Calculations on Ti2Fe2Rh2SiAl [P-4m2] with r2SCAN yield a volume of 12.8 Å³ per atom. Calculations on Y4Hf3Si3O18 [Cm] (on the lattice of Y4Hf3Ti3O18) with r2SCAN+rVV10 (remark: doubtful) yield a hole mass (harmonic mean over directions) of 2.132 m_e. With PBEsol, we obtain for Cs6RbKAu4P4 [Cm] an energy of formation of -0.46 eV per atom. Calculations on Ba3CaTe4 [P4/mmm] with PBEsol yield an elastic constant C13 of 9.85 GPa, an elastic constant C33 of 81.62 GPa, an elastic constant C44 of 11.79 GPa, a Poisson's ratio (Hill average) of 0.265, a longitudinal speed of sound in a polycrystal of 3.401 km/s and a transverse speed of sound in a polycrystal of 1.923 km/s.